We ran r2SCAN on a Zn atom (neighbours O at 1.95, 2.09, 2.14 and 2.46 Å; H at 1.67 Å; nearest metal Zn at 2.88 Å; 1.67 Å from the defect) at an O vacancy holding one H (charge +1; as H on metal; the missing O was bonded to 1 Ga and 2 Zn; nearest metals Zn at 1.7 Å, Zn at 2.0 Å, Ga at 2.9 Å, Ga at 3.0 Å and Ga at 3.4 Å) in Ga-Zn-O in the amorphous phase (Ga:Zn at. ratio 1:1) (remark: not checked against measurements; a learned potential made the glass; without the cell's charged background, about 0.2 eV higher per unit of positive charge; with the core hole its sign may differ) and found that its Zn 1s XPS binding energy shift (initial-state approximation) referenced to the mean of all Zn sites in the defect-free film is 0.76 eV and its Zn 1s binding energy shift without final-state effects, relative to the same atom in the absence of the defect is 0.60 eV. We ran r2SCAN on O vacancy close to the GaAs(110)/HfO2 interface (located 5.4 Å into the amorphous HfO2 film from interface 1, the upper (110) GaAs surface, bonded to 3 Hf atoms) (remark: one site in one model; shallow levels aren't counted; a lower structure may be missing) and found that its lowest-energy charge state with the Fermi level at the GaAs valence band edge is 2 e and its stable charge state for the Fermi level at the GaAs conduction band minimum is 0.00 e. We ran RPBE ΔSCF on r2SCAN+rVV10 geometries on a Cl atom (bonded to Si) of intact adsorbed SiH3Cl on bare C54-TiSi2(001) (coverage 0.64 per nm²) (remark: its lab check passed, but had no case like this; the thin slab distorts; the surface is metastable, as it has a lower form; at best metastable, as a reacted form is lower) and found that its BE(Cl 2p3/2) relative to the Fermi edge with single-line experimental calibration is 198.74 eV. When an O vacancy with added 2 H near the interface of amorphous Al2O3 on ZnO(11-20) (distance from interface 1 into the amorphous Al2O3: 0.5 Å) is calculated with HSE06 (remark: one site in one model; one charge is only metastable; this method missed its lab check), the thermodynamic charge transition level ε(+2/+1) referenced to the ZnO valence band maximum is 5.67 eV and the thermodynamic charge transition level ε(+2/0) referenced to the ZnO valence band maximum is 3.38 eV. We ran rev-vdW-DF2 on the band of the Si-O stretch of OH bonded to Si (mixed with the motion of the slab's own bonds; one mode per cell) at the reacting site before the step O-HfBr3* + H2S → O-HfBr2(SH)* + HBr (earlier: HfBr4 binds at O-H and loses Br as HBr) on α-cristobalite SiO2(101) surface with 4.9 single silanol groups per nm² (computational cell 1.6 nm² in area) (remark: such values missed their lab check in r2SCAN+rVV10) and found that its harmonic frequency ω is 937 cm^-1. We ran LAK ΔSCF on r2SCAN geometries on an O atom (neighbours Zn at 1.96 Å (which has 4 O), Zn at 1.99 Å (4 O), Zn at 1.99 Å (5 O), In at 2.19 Å (4 O); 2.51 Å from the defect) at an O vacancy with one H 2.9 Å away (charge -1; as H on metal; the missing O was bonded to 1 In and 3 Zn; the metals nearest to the vacant site are Zn at 1.5 Å, Zn at 1.6 Å, Zn at 1.9 Å, In at 2.7 Å and In at 2.9 Å) in In-Zn-O in the amorphous phase (In:Zn at. ratio 1:2) (remark: not checked against measurements; a learned potential made the glass; metals trap two of the electrons, and in HSE06 such forms are almost never as stable as charge +1; without the cell's charged background, about 0.2 eV higher per unit of positive charge) and found that its ΔBE(O 1s) relative to the O mean in the defect-free film is -0.06 eV. We ran r2SCAN+rVV10 on rescaled rev-vdW-DF2 geometries on Pd_Ti in TiSi(210) (Si/Ti-terminated, site depth 0.4 Å) (b < c < a setting) (remark: the same calculation in rev-vdW-DF2 missed its lab check on pure metals) and found that its substitution energy E_sub (Pd on the Ti site, elemental solid reference states) is 0.36 eV and its segregation energy ΔE_seg referenced to a like site 5.1 Å beneath the surface (negative values favour this site) is -1.57 eV. We ran DD-RSH-CAM on Pd at the Bi position (Pd_Bi) in rhombohedral Bi2Te3 [R-3m] (remark: a charge may not be stable; this method missed its lab check) and found that its maximum stable charge state is 1 e and its minimum stable charge q_min is -3 e. We ran rev-vdW-DF2 on the reaction Ru(CH2CHCHCH2)(PhEt)(g) + 8 N2O(g) → Ru(s) + PhEt(g) + 4 CO2(g) + 3 H2(g) + 8 N2(g) (PhEt: ethylbenzene) (remark: this method missed its lab check, putting depositions too far uphill) and found that its electronic contribution to the reaction energy is -19.26 eV, its reaction free energy at 200 °C with each gas at 1 bar is -24.86 eV, its reaction free energy at 300 °C with each gas at 1 bar is -25.85 eV and its reaction free energy at 400 °C with each gas at 1 bar is -26.86 eV. When Sc at the Ga position neighboring Be in an interstitial position (Sc_Ga–Be_i) in GaN (charge +2, atom: Be with 3 N at 1.63 to 1.68 Å and 5 Ga at 2.24 to 2.57 Å, part of the defect) is calculated with r2SCAN ΔSCF (remark: such values missed their lab check, which had only other elements; functionals differ on Be's initial-state shifts), the initial-state contribution to the Be 1s core-level shift relative to substitutional Be on the Ga site in charge state -1 is 2.46 eV and the final-state component of the Be 1s CLS (vs. Be_Ga with q = -1) is 0.04 eV. We ran binary-encounter-Bethe (BEB) theory on G0W0 levels//ωB97X-D3(BJ) on gaseous TeF4 (name: tellurium tetrafluoride) (remark: not checked against measurements) and found that its total electron-impact ionization cross section Q_ion(15 eV) is 0.105 Å², its total electron-impact ionization cross section Q_ion(20 eV) is 1.29 Å², its total electron-impact ionization cross section Q_ion(30 eV) is 3.89 Å², its total electron-impact ionization cross section Q_ion(50 eV) is 6.68 Å², its total electron-impact ionization cross section Q_ion(70 eV) is 7.84 Å² and its total electron-impact ionization cross section Q_ion(100 eV) is 8.34 Å². We ran rev-vdW-DF2 on an ordered monolayer of the alcohol C10H5F17O (R-OH → RO* + ½ H2, R = 1H,1H,2H,2H-perfluorodecyl) on unmodified tungsten (110) (2.83 molecules per square nanometre, with 1 in the computational cell) and found that its no. of gauche bonds in tails is 0 per cell, its average number of bonds between adsorbate and surface, Nb is 3 per molecule and its average distance from the adsorbate's O to the surface W atoms it is bonded to is 2.22 angstrom. When (Ca, O)-codoped rock-salt Al0.75Sc0.25N with 4.17% of the cations replaced by Ca and 4.17% of the anions by O (zero external stress, random alloy modelled by one Al34Sc12Ca2N46O2 SQS) is calculated with r2SCAN+rVV10, the mean net Bader charge of Al is 2.52 e, the mean net Bader charge of Sc is 1.90 e, the mean net Bader charge of Ca is 1.39 e, the mean net Bader charge of O is -1.59 e and the mean net Bader charge of N is -2.35 e. We ran rev-vdW-DF2 on I elimination from adsorbed SiH2I2 to adsorbed SiH2I on Si-terminated IrSi(011) (lattice axes b < a < c) carrying 5.1 F/nm² (slab area 1.57 × 10⁻¹⁴ cm² per cell) (remark: this method missed its lab check on clean surfaces' barriers; it may split as it lands) and found that its activation energy from the adsorbed reactant is 0.53 eV. When one CH4 molecule in TiSi2O6 (amorphous) (at one cell's bottleneck, in a ring of 1 Ti, 7 Si and 8 O atoms, centred 1.74 Å from the nearest atom of the undisturbed glass, closest contact H to O 2.19 Å) is calculated with r2SCAN+rVV10 (remark: not checked against measurements; a learned potential made the glass), the Ea for permeation (highest transition state on the easiest route through the glass vs. the free gas) is 1.51 eV, the energy barrier for diffusion along the easiest path through the glass (highest point minus lowest-energy site) is 1.90 eV and the zero-point energy correction to the permeation barrier is 0.15 eV. We ran HSE06 on Si on Sb's site in Al4Sb3As [P-43m] (an ordered alloy) (remark: spin-orbit coupling matters here, and is left out; may be too deep; not checked against measurements) and found that its transition level ε(0/1-) measured from the VBM is 0.19 eV and its transition level ε(0/1-) measured down from the CBM is 1.24 eV. When an In atom (bonded to 6 O and 1 H; to 6 O without the defect; 2.25 Å from the defect) at an O vacancy with one H 2.3 Å away (charge +1; as H on metal; the missing O was bonded to 1 In, 1 Ga and 2 Zn; the metals nearest to the vacant site are Ga at 2.0 Å, Zn at 2.2 Å, Zn at 2.4 Å, In at 3.0 Å and Ga at 3.1 Å) in a-InGaZnO4 is calculated with r2SCAN (remark: such values missed their lab check, which had only other elements; a learned potential made the glass), the ¹¹⁵In C_Q is 148 MHz and the electric field gradient asymmetry parameter is 0.42. We ran r2SCAN+rVV10 on a lone Rh ad-atom on Zr(0001) (remark: this method missed its lab check on barriers; the adatom is metastable, as it's lower once it enters or rearranges the surface; the slab's magnetism may be an artefact) and found that its Ea for hopping along the fast-diffusion direction is 0.396 eV. We ran DD-PBE0 on HSE06 geometries on Al at the Zr position neighboring La at the Zr position (Al_Zr–La_Zr) in ZrHfO4 [Pc] (polar orthorhombic phase, Hf and Zr in alternate (001) planes, charge -1, spin 1/2, about C1 symmetry, nucleus: Zr with 7 O at 2.06 to 2.22 Å, 2.15 Å from the atom with the most spin) (remark: this charge is never the stable one; the isotropic part lacks core polarization) and found that its axial hyperfine parameter b of ⁹¹Zr (defined by A∥ = a + 2b) is 0.19 MHz. When MoF6* → MoF5* + F* on Mo(321) precovered with 5.4 CH3/nm² (slab area 1.11 × 10⁻¹⁴ cm² per cell) is calculated with r2SCAN+rVV10//rev-vdW-DF2 (remark: the same calculation in rev-vdW-DF2 missed its lab check on clean surfaces' barriers; further bonds break past the saddle), the apparent activation barrier, referenced to the gas-phase reactant is -4.20 eV. We ran harmonic transition-state theory on r2SCAN+rVV10//rev-vdW-DF2 on the reaction Mo((CH3)3CN)2(NH)* → Mo((CH3)3CNH)((CH3)3CN)N* on Mo/N-terminated β-Mo2N(001) (remark: the same calculation in rev-vdW-DF2 missed its lab check on barriers) and found that its log10 of the forward rate coefficient in s⁻¹ at 200 °C is -4.3, its log10 of the forward rate coefficient in s⁻¹ at 300 °C is -1.2, its log10 of the forward rate coefficient in s⁻¹ at 400 °C is 0.9 and its log10 kr (s⁻¹) for the reverse reaction at 300 °C is 0.7. We ran transition-state theory on PBEsol on a lone Si ad-atom on Rh(110) (remark: the same calculation in r2SCAN+rVV10 missed its lab check on barriers) and found that its k_hop per path along the easiest direction (T = 25 °C) is 8.7e+07 s⁻¹, its k_hop per path along the easiest direction (T = 100 °C) is 7.1e+08 s⁻¹, its k_hop per path along the easiest direction (T = 250 °C) is 7.9e+09 s⁻¹ and its k_hop per path along the easiest direction (T = 400 °C) is 3e+10 s⁻¹. We ran r2SCAN+rVV10 on antipolar orthorhombic (Pbca) ZrO2 with Ge on 6.25% of the cation sites and Sn on 6.25% of the cation sites (stress-free, one quasi-random Zr28Ge2Sn2O64 cell) and found that its effective coordination number around Ge is 5.8, its average length of bonds to Ge is 1.953 angstrom, its effective coordination number around Zr is 6.8, its average length of bonds to Zr is 2.146 angstrom, its effective coordination number around Sn is 6.6 and its average length of bonds to Sn is 2.125 angstrom. We ran RPBE//rev-vdW-DF2 on CH3 on the hfac-covered Ir(111) surface (1.9 hfac nm⁻²) (1.61 nm² cell, hfac: hexafluoroacetylacetonate) (remark: the same calculation in rev-vdW-DF2 missed its lab check on clean surfaces) and found that its adsorption energy ΔE_ads (exothermic negative) is -1.30 eV.